Simulation summary

| crystal | case | functional | remark | result |
|---|---|---|---|---|
| unsupported 6-cation-layer slab model of the rutile (P42/mnm) TiO₂ (100) surface | 2×2 slab, both faces treated alike, 1 × (2 N substituting 3 O) per face, per 54 Å² cell | r²SCAN+rVV10 | not checked against measurements | spacing between cation layers 1 and 2 (counted from the face with the higher vacuum level) 2.297 Å; spacing between cation layers 2 and 3 (counted from the face with the higher vacuum level) 2.338 Å; spacing between cation layers 3 and 4 (counted from the face with the higher vacuum level) 2.292 Å; spacing between cation layers 4 and 5 (counted from the face with the higher vacuum level) 2.331 Å; spacing between cation layers 5 and 6 (counted from the face with the higher vacuum level) 2.295 Å |
| isolated (101̄1)-oriented La₂O₃ film with 6 cation layers, taken from the hexagonal P-3m1 structure | indices based on a 3.9 × 3.9 × 6.1 Å unit cell, 2×1 supercell, coverage of 5 H₂O per 55 Å² on each side | r²SCAN+rVV10 | not checked against measurements | spacing between cation layers 1 and 2 (counted from the surface, mean of both faces) 3.133 Å; spacing between cation layers 2 and 3 (counted from the surface, mean of both faces) 2.932 Å; spacing between cation layers 3 and 4 (counted from the surface, mean of both faces) 3.002 Å |
| freestanding (100)-oriented nonpolar Pbcn HfO₂ thin film with a thickness of 6 cation layers | indexed with a = 4.9 Å, b = 5.7 Å, c = 5.2 Å, clean slab biaxially strained by -3% | r²SCAN+rVV10 | not checked against measurements; it may have no barrier to the lower form; only metastable | spacing between cation layers 1 and 2 (counted from the face with the higher vacuum level) 2.703 Å; spacing between cation layers 2 and 3 (counted from the face with the higher vacuum level) 2.501 Å; spacing between cation layers 3 and 4 (counted from the face with the higher vacuum level) 2.510 Å; spacing between cation layers 4 and 5 (counted from the face with the higher vacuum level) 2.611 Å; spacing between cation layers 5 and 6 (counted from the face with the higher vacuum level) 2.202 Å |
| freestanding (0001)-oriented film of wurtzite AlN (P63mc, 6 cation layers thick) | (2×2) surface cell, NH₂⁻ on the positive face and H⁺ on the negative face, 1 of each added per 33 Å² | r²SCAN+rVV10 | not checked against measurements; without spin, though a triplet is lower in r2SCAN+rVV10; it may have no barrier to the lower form; only metastable | spacing between cation layers 1 and 2 (counted from the polarization's positive face) 2.408 Å; spacing between cation layers 2 and 3 (counted from the polarization's positive face) 2.456 Å; spacing between cation layers 3 and 4 (counted from the polarization's positive face) 2.436 Å; spacing between cation layers 4 and 5 (counted from the polarization's positive face) 2.440 Å; spacing between cation layers 5 and 6 (counted from the polarization's positive face) 2.425 Å |